r²SCAN with HSE06 band edges run on CoP2 [P21/c], S on P's site, site 4e at 0.34 0.63 0.13, in the growth that favours it most finished: defect formation energy ΔH_D,q (q = +1, E_F = E_V) = -0.20 eV, defect formation energy ΔH_D,q (q = 0, E_F = E_V) = 0.55 eV
r²SCAN with HSE06 band edges run on YInO3 [P63cm], Y-on-In antisite defect (Y_In), in the growth that favours it most finished: defect formation energy ΔH_D,q (q = 0, E_F = E_V) = 0.39 eV